Simulation summary

PBEsol run on hydroxylated α-cristobalite SiO2(101) (single silanols, 4.9 OH/nm²), band of the O-H stretch of OH bonded to Si (2 modes per cell) at the reacting site after the step O-HfBr3* + H2O → O-HfBr2(OH)* + HBr (earlier: HfBr4 binds at O-H and loses Br as HBr), simulation cell of 1.6 nm² (remark: the product may have lower forms) finished: mean length of the stretching bonds = 0.978 Å
PBEsol run on bare Ir(111), band of the umbrella of CH3 bonded to Pt (2 modes per cell) at the reacting site after the step Pt(MeCp)Me3 → Pt(MeCp)Me2* + Me*, 1.0 nm² cell (remark: such values missed their lab check in r2SCAN+rVV10; other bonds also changed, which the equation doesn't show; the product may have lower forms) finished: harmonic wavenumber (intensity-weighted mean) = 1163 cm-1
PBEsol ΔSCF on r²SCAN+rVV10 geometries run on clean m-ZrO2(-111), Si atom (bonded to H and 3 N, and to O of the surface) of intact adsorbed SiH(NMe2)3, adsorbate coverage of 0.75 per nm² (remark: not checked against measurements) finished: core-level Si 2p3/2 binding-energy shift (relative to Si bonded to H and 3 N in gaseous SiH(NMe2)3) = -0.25 eV
optB86b-vdW on r²SCAN geometries run on ZrN [Fm-3m], vacancy-mediated germanium diffusion, on the N sublattice, in a pair with one N vacancy (remark: not checked against measurements) finished: solute-vacancy binding energy (positive if they attract) = 0.15 eV
DLPNO-CCSD(T)/CBS//B3LYP-D4 plus ωB97M-V/SMD solvation run on cleavage of the Si–O bond by aqueous OH⁻ in the SiF3-OSiH3 cluster model of SiO2, 1 extra explicit H2O, 1 M etchant, associative mechanism (remark: this method missed its lab check; with so few waters the separated reactants lie too high, so the etchant seems too reactive) finished: Gibbs energy of the reactant complex relative to the separated reactants (25 °C) = 29.4 kJ/mol, Gibbs energy of the intermediate relative to the separated reactants (adduct, 25 °C) = -105.8 kJ/mol, Gibbs energy of the second transition state relative to the separated reactants (Si-O breaks and H transfer, 25 °C) = -21.5 kJ/mol, Gibbs energy of the product complex relative to the separated reactants (25 °C) = -93.4 kJ/mol
r²SCAN ΔSCF run on O-enriched TiN(001)/monoclinic ZrO2(010)/TiN(001) heterostructure (O excess of 5.5 nm⁻²), O atom (bonded to 1 Mg at 2.06 Å and 3 Zr at 2.10 to 2.30 Å; bonded to the added Mg; 4.4 Å into the monoclinic ZrO2(010) from the electrode's outer plane) at Mg on Zr's site (3.2 Å into the monoclinic ZrO2(010) from the electrode's outer plane) in a stack (remark: atoms' shifts narrowly missed their lab check; one small model of the interface; includes a wider rearrangement of the stack; the oxide's binding energies are probably too high) finished: core-level O 1s binding energy (from the Fermi level, calibrated to one measured line) = 530.66 eV
optB86b-vdW run on bilayer of ZrSSe (Se-Zr-S from the bottom) on ZrSe2 in AbC CaB stacking, bottom-up stacking notation, uppercase anions, strained into a commensurate 1×1 cell (remark: not checked against measurements; sensitive to the choice of valence shells) finished: energy relative to AbC AbC stacking = 91.96 meV per unit cell, interlayer spacing between the facing atomic planes = 3.587 Å
r²SCAN on r²SCAN+rVV10 geometries run on substrate-free Hf0.5Zr0.5O2 film with a thickness of 6 cation layers, cut parallel to the (001) plane of the polar Pca21 crystal, polar axis c, Hf and Zr in alternate planes, 1×2 cell, with 2 × (OH⁻ added on the positive face and H⁺ added on the negative face), doped with 1 Y for Hf and 1 interstitial H per 53 Å² cell, dopants in the outermost cation layer at the polarization's negative face (remark: the same calculation in r2SCAN+rVV10 missed its lab check) finished: segregation energy from the film's middle (negative if favorable) = -1.588 eV per Y
HSE06 run on zinc-blende ZnSe [F-43m], vacancy of Se next to interstitial H, in its lowest form at each charge (remark: not checked against measurements) finished: relaxation volume (charge +1, Fermi level at the valence band top) = 1.8 Å³, relaxation volume (charge +1, Fermi level at the conduction band bottom) = 13.4 Å³, slope of the formation energy with tensile biaxial strain in the (001) plane (charge +1, Fermi level at the valence band top, minimum over orientations) = -27 meV/%, slope of the formation energy with tensile biaxial strain in the (001) plane (charge +1, Fermi level at the valence band top, maximum over orientations) = 36 meV/%, slope of the formation energy with tensile strain under uniaxial stress along [110] (charge +1, Fermi level at the valence band top, minimum over orientations) = -19 meV/%, slope of the formation energy with tensile strain under uniaxial stress along [110] (charge +1, Fermi level at the valence band top, maximum over orientations) = 55 meV/%
r²SCAN+rVV10//rev-vdW-DF2 run on loss of one H atom from adsorbed Mo(CH2CHCHCH2)3 to the Mo(110) surface, leaving Mo(CH2CHCHCH2)2(CH2CHCHCH)* and H*, at a hydrogen precoverage of 11.4 atoms per nm², A = 1.75 nm² (remark: the same calculation in rev-vdW-DF2 missed its lab check on clean surfaces' barriers; the barrier may be far too high, as the path may not begin at the reactant's lowest pose; the clean surface was searched harder than the layer) finished: energy of the transition state less that on the clean surface, both relative to the gas = 4.65 eV
PBEsol on r²SCAN geometries run on NiAl [Pm-3m], Os migration by the vacancy mechanism, on Ni's site, paired with a vacancy of Ni (remark: the same calculation in r2SCAN missed its lab check) finished: activation energy of diffusion at a fixed vacancy concentration = 3.69 eV
r²SCAN on HSE06 geometries run on bixbyite In2O3 [Ia-3], Ga on In's site next to N on O's site, charge +3, spin 1, on the In site with 6 O at a mean 2.19 Å, about C1 symmetry, nucleus: Ga with 4 O at 1.89 to 1.97 Å and 1 N at 2.06 Å, part of the defect, 2.06 Å from the atom with the most spin (remark: the ground state is unsure; the isotropic part lacks core polarization; in a test radical the isotropic part was over 25% off the all-electron value) finished: isotropic ⁶⁹Ga hyperfine coupling a = 61.5 MHz, axial ⁶⁹Ga hyperfine coupling b (A∥ = a + 2b) = 12.7 MHz
r²SCAN ΔSCF on r²SCAN+rVV10 geometries run on clean m-HfO2(001), surface Hf atom (bonded to 4 O and 3 H, and to B of the adsorbate; 0.8 Å below the adsorbate-free surface's top heavy atom) beside reacted B2H6 (split into BH2 (on Hf and O) and BH4 (on Hf)), adsorbate coverage of 0.95 per nm² (remark: its lab check passed, but had no case like this; the surface is metastable, as it has a lower form; other products may be lower; less sure for a transition metal in a compound) finished: core-level Hf 4f7/2 binding-energy shift (relative to the substrate's own line) = -0.15 eV, initial-state part of the Hf 4f7/2 shift (relative to the substrate's own line) = -0.34 eV, final-state (screening) part of the Hf 4f7/2 shift (relative to the substrate's own line) = 0.19 eV
PBEsol on r²SCAN geometries run on interstitial Mn in a-SiCN:H with 39 at.% H, charge q = +3, E_F − E_VBM = E_g/2, mean of the per-cell minimum-energy sites (remark: not checked against measurements; the glass is a bond-switching model; charge or spin leaves the guest in some cells; the glass settled further in some cells; this method may prefer other sites) finished: solution energy (against bulk Mn) = 6.40 eV, solution energy (against a free Mn atom) = 1.85 eV
ωB97X-D3(BJ) run on abstraction TS for ReF6(g) + CH3(g) → ReF5(g) + CH3F(g), along the triplet reaction path finished: magnitude of the imaginary frequency = 425 cm-1, Re-C distance (additional bond between the two reactants) = 3.60 Å, Re-C Mayer bond order (additional bond between the two reactants) = 0.25, total Hirshfeld charge on the first reactant's atoms = -0.18 e, net spin population on the first reactant's atoms = 1.30
r2SCAN run on indium gallium oxide (amorphous, 1 In per 5 Ga), Ga atom (bonded to 5 O; 3.89 Å from the defect) at interstitial H (charge +1; as a hydroxyl; nearest metals Ga at 2.3 Å, In at 2.4 Å, Ga at 2.5 Å, In at 2.7 Å and Ga at 2.8 Å) (remark: such values missed their lab check; a learned potential made the glass; the sign means little, as η is near 1) finished: quadrupole coupling C_Q of ⁷¹Ga = -9.4 MHz, field-gradient asymmetry η = 1
r2SCAN run on zircon (ZrSiO4), palladium on the silicon site (remark: the spin is unsure) finished: unpaired electrons (charge +2) = 0.0, unpaired electrons (charge +1) = 1, unpaired electrons (charge 0) = 0.0, unpaired electrons (charge -1) = 1, unpaired electrons (charge -2) = 0.0, unpaired electrons (charge -3) = 1
rev-vdW-DF2 run on gaseous Be4(NO3)6O, from the crystal with space group Pa-3, 8 formula units per primitive cell finished: dipole moment = 0.02 D, lowest harmonic wavenumber = 34 cm-1, mean Be-O bond length = 1.637 Å
rev-vdW-DF2 run on cluster of 2 palladium atoms on a (0001)-oriented 4H-SiC substrate passivated with one H per uppermost Si atom, putative ground state, reactive adsorption included (remark: the same calculation in r2SCAN+rVV10 missed its lab check; it reacts with the surface, and a lower structure may well be missing) finished: binding energy per atom against isolated adatoms (positive if bound) = 0.50 eV, energy per atom relative to the bulk metal = 1.09 eV, binding energy per atom against free atoms (positive if bound) = 2.94 eV
r2SCAN run on amorphous Ga-Zn oxide (Ga:Zn = 1:1), O atom (bonded to 2 Ga and 1 Zn; 2.92 Å from the defect) at an O vacancy (charge +2; the missing O was bonded to 2 Ga and 1 Zn; nearest metals Ga at 2.0 Å, Ga at 2.4 Å, Zn at 2.7 Å, Ga at 3.5 Å and Ga at 3.7 Å) (remark: not checked against measurements; a learned potential made the glass; without the cell's charged background, about 0.2 eV higher per unit of positive charge; with the core hole its sign may differ) finished: initial-state O 1s binding-energy shift (relative to its element's mean in the defect-free film) = 0.32 eV, initial-state O 1s binding-energy shift (relative to the same atom without the defect) = 0.39 eV
r2SCAN run on a Ge dangling bond (backed by three Ge) near the interface of Al2O3 on Ge(001), 0.7 Å into the Ge from interface 1, the upper (001) face of Ge against Al2O3, total charge 0, reaction: among the atoms of Ge• + HCl, a step that breaks Ge-Ge, O-H and O-Al and forms Ge-H and Ge-Cl (remark: one path at one site in one model; a more direct path may be much lower; not checked against measurements) finished: reverse barrier = 0.48 eV
HSE06 on r²SCAN geometries run on amorphous In-Ga-Zn oxide (In:Ga:Zn = 1:3:6), Zn atom (bonded to 4 O; 3.76 Å from the defect) at an O vacancy holding one H (charge -1; as H on metal; the missing O was bonded to 1 In, 1 Ga and 2 Zn; nearest metals Zn at 1.5 Å, Ga at 1.7 Å, Zn at 2.0 Å, In at 2.6 Å and Ga at 3.5 Å) (remark: such values missed their lab check; a learned potential made the glass; metals trap two of the electrons, and in HSE06 such forms are almost never as stable as charge +1; the sign means little, as η is near 1) finished: quadrupole coupling C_Q of ⁶⁷Zn = -13.5 MHz
rev-vdW-DF2 run on F transfer from adsorbed SiFI to the Mo/Si-terminated tetragonal MoSi2(110) surface to give SiI* and F* (remark: not checked against measurements) finished: reaction energy (each species adsorbed separately) = 0.23 eV
r2SCAN run on a Si vacancy with N in place of C beside it near the interface of nitrided SiO2 on the polar faces of 4H-SiC, 3.2 Å into the 4H-SiC from interface 1, the Si face, (0001), of 4H-SiC against nitrided SiO2 (remark: one site in one model; the same calculation in HSE06 missed its lab check) finished: transition level above valence band of 4H-SiC (-1/-2) = 1.73 eV, transition level above valence band of 4H-SiC (-2/-3) = 2.41 eV
HSE06 on r²SCAN geometries run on amorphous InGaZnO_x (In/Ga/Zn molar ratio 1/3/2), O atom (bonded to 1 In and 2 Ga; 3.63 Å from the defect) at interstitial H (charge -1; as H on metal; nearest metals Ga at 1.8 Å, In at 2.1 Å, Ga at 2.5 Å, Zn at 2.6 Å and Ga at 2.6 Å) (remark: such values missed their lab check; a learned potential made the glass; usually not the lowest form at this charge) finished: quadrupole coupling C_Q of ¹⁷O = 5.16 MHz
PBEsol on HSE06 geometries run on α-Al2O3, iridium on the aluminum site, charge -1, spin 1/2, about C1 symmetry, nucleus: O with 3 Al at 1.83 to 2.00 Å and 1 Ir at 2.08 Å, 2.08 Å from the atom with the most spin finished: isotropic ¹⁷O hyperfine coupling a = -7.69 MHz, axial ¹⁷O hyperfine coupling b (A∥ = a + 2b) = -2.08 MHz, quadrupole coupling eQVzz/h of ¹⁷O = 2.87 MHz, net spin on the atom (in its Voronoi cell) = 0.010 electrons
ωB97M-V/C-PCM//B3LYP-D4 run on cleavage of the Ge–Si bond by aqueous OH⁻ in the Ge(SiH3)(OH)2-SiH3 cluster model of SiGe, 4 additional explicit water molecules, 1 M etchant, associative mechanism (remark: this method missed its lab check) finished: Gibbs energy of the product complex relative to the separated reactants (25 °C) = -18.9 kJ/mol
RPBE on rescaled r²SCAN geometries run on W [Im-3m], freestanding 1.12 nm (110) film, 5-atomic-layer slab, ordered Cl adsorption on the top side at a coverage of 7 × 10¹⁴ atoms/cm², conduction along [001] at 300 K (remark: not checked against measurements; the adsorbed atoms are so close that they probably repel and overlap) finished: ballistic conductance per width (Fermi level shifted by -0.2 eV) = 12.1 G₀/nm, ballistic conductance per width (Fermi level shifted by -0.1 eV) = 11.9 G₀/nm, ballistic conductance per width (Fermi level shifted by +0.1 eV) = 12.1 G₀/nm, ballistic conductance per width (Fermi level shifted by +0.2 eV) = 14.0 G₀/nm
DD-RSH-CAM run on zinc-blende ZnS [F-43m], bismuth on the sulfur site (remark: this method missed its lab check) finished: highest stable charge = 3 e, lowest stable charge = -1 e
r2SCAN run on amorphous InGaZnO_x (In/Ga/Zn molar ratio 2/1/1), O atom (bonded to 2 In and 1 Ga; 3.22 Å from the defect) at an O vacancy with one H 2.9 Å away (charge -1; as H on metal; the missing O was bonded to 2 In, 1 Ga and 1 Zn; the metals nearest to the vacant site are Ga at 1.6 Å, In at 1.9 Å, Zn at 2.3 Å, In at 2.3 Å and Zn at 3.0 Å) (remark: not checked against measurements; a learned potential made the glass; it may ionize in a larger cell; metals trap two of the electrons, and in HSE06 such forms are almost never as stable as charge +1; without the cell's charged background, about 0.2 eV higher per unit of positive charge; with the core hole its sign may differ) finished: initial-state O 1s binding-energy shift (relative to its element's mean in the defect-free film) = -0.11 eV, initial-state O 1s binding-energy shift (relative to the same atom without the defect) = -0.02 eV
harmonic transition-state theory on RPBE//rev-vdW-DF2 run on H2* → 2 H* on silicon-terminated Mo3Si(110) precovered with 8.9 chlorine atoms per square nanometre, A = 1.35 nm² (remark: the saddle has no imaginary mode on a rigid slab; the saddle is mainly another motion than the bond's breaking) finished: log10 of the forward rate constant in s⁻¹ (200 °C) = 1.7, log10 of the forward rate constant in s⁻¹ (300 °C) = 3.0, log10 of the forward rate constant in s⁻¹ (400 °C) = 3.8, log10 of the backward rate constant in s⁻¹ (300 °C, per site at unit coverages) = 4.3, log10 of the reaction probability per collision from the gas (300 °C, if the layer doesn't block it) = -9.0
RPBE + harmonic transition-state theory on rescaled rev-vdW-DF2 geometries and vibrations run on inward F diffusion at Ru(0001), the most weakly bound atom of an adsorbed layer of 5.2 F atoms/nm² (3 per cell), with the others left on the surface, from its most stable site on the surface to that 2.15 to 4.3 Å deep (remark: not checked against measurements; the saddle leads to a state with a displaced host atom; the saddle leads to a state with another adatom moved) finished: log10 of the rate constant in s⁻¹ (200 °C) = -69.8, log10 of the rate constant in s⁻¹ (300 °C) = -55.6, log10 of the rate constant in s⁻¹ (400 °C) = -45.6